First-principles data

* VNi14Ge (P4/mmm, #123): r²SCAN V-3d N(E_F) per eV per V atom 0.88, Ni-3d N(E_F) per eV per Ni atom 1.20, Ge-4s N(E_F) per eV per Ge atom 0.023, Ge-4p N(E_F) per eV per Ge atom 0.30
* YSc5Ru4 (P4/mmm, #123): r²SCAN Y-4d N(E_F) per eV per Y atom 1.52, Sc-3d N(E_F) per eV per Sc atom 0.50, Ru-4d N(E_F) per eV per Ru atom 0.36
* Nb14RhSn (Cmmm): r²SCAN Nb-4d N(E_F) per eV per Nb atom 0.84, Rh-4d N(E_F) per eV per Rh atom 0.74, Sn-5s N(E_F) per eV per Sn atom 0.052, Sn-5p N(E_F) per eV per Sn atom 0.34
* TiCrP (P-62m, #189): r²SCAN Ti-3d N(E_F) per eV per Ti atom 0.30, Cr-3d N(E_F) per eV per Cr atom 0.81, P-3p N(E_F) per eV per P atom 0.053
* Ag4ZnIn2 (C2/m): r²SCAN Ag-4d N(E_F) per eV per Ag atom 0.041, Zn-3d N(E_F) per eV per Zn atom 0.005, In-5s N(E_F) per eV per In atom 0.11, In-5p N(E_F) per eV per In atom 0.42
* Sr3Pd16O32 (P-1, #2): r²SCAN Sr-4d N(E_F) per eV per Sr atom 0.051, Pd-4d N(E_F) per eV per Pd atom 0.42, O-2p N(E_F) per eV per O atom 0.19
* BaAu2BiP (P21/m, #11): r2SCAN+rVV10 Ba-5d N(E_F) per eV per Ba atom 0.10, Au-5d N(E_F) per eV per Au atom 0.061, Bi-6s N(E_F) per eV per Bi atom 0.030, Bi-6p N(E_F) per eV per Bi atom 0.37, P-3p N(E_F) per eV per P atom 0.15
* Y4Ge3Si (Pmm2): r²SCAN Y-4d N(E_F) per eV per Y atom 0.66, Ge-4s N(E_F) per eV per Ge atom 0.005, Ge-4p N(E_F) per eV per Ge atom 0.17, Si-3p N(E_F) per eV per Si atom 0.17
* Tm6Zn23 (Fm-3m): r²SCAN Tm-5d N(E_F) per eV per Tm atom 0.69, Zn-3d N(E_F) per eV per Zn atom 0.008
* La2Pd2GeP (P-6m2): r²SCAN La-5d N(E_F) per eV per La atom 0.41, La-4f N(E_F) per eV per La atom 0.061, Pd-4d N(E_F) per eV per Pd atom 0.30, Ge-4s N(E_F) per eV per Ge atom 0.012, Ge-4p N(E_F) per eV per Ge atom 0.92, P-3p N(E_F) per eV per P atom 0.24
* PdAu2Zn6 (Immm, #71): r²SCAN Pd-4d N(E_F) per eV per Pd atom 0.15, Au-5d N(E_F) per eV per Au atom 0.056, Zn-3d N(E_F) per eV per Zn atom 0.006
* Sc2ZrCo2 (C2/c, #15): r²SCAN Sc-3d N(E_F) per eV per Sc atom 0.66, Zr-4d N(E_F) per eV per Zr atom 0.93, Co-3d N(E_F) per eV per Co atom 0.58
* NiCu14Au (Amm2): r²SCAN Ni-3d N(E_F) per eV per Ni atom 0.76, Cu-3d N(E_F) per eV per Cu atom 0.11, Au-5d N(E_F) per eV per Au atom 0.097
* Cr2GaC (P63/mmc, #194): r²SCAN Cr-3d N(E_F) per eV per Cr atom 0.60, Ga-4s N(E_F) per eV per Ga atom 0.009, Ga-4p N(E_F) per eV per Ga atom 0.14, C-2p N(E_F) per eV per C atom 0.083
* YZnAlGe2 (P3m1, #156): r²SCAN Y-4d N(E_F) per eV per Y atom 0.31, Zn-3d N(E_F) per eV per Zn atom 0.008, Al-3p N(E_F) per eV per Al atom 0.056, Ge-4s N(E_F) per eV per Ge atom 0.013, Ge-4p N(E_F) per eV per Ge atom 0.12
* Sc4AuGeC2 (P-6m2): r²SCAN Sc-3d N(E_F) per eV per Sc atom 0.43, Au-5d N(E_F) per eV per Au atom 0.023, Ge-4s N(E_F) per eV per Ge atom 0.017, Ge-4p N(E_F) per eV per Ge atom 0.30, C-2p N(E_F) per eV per C atom 0.052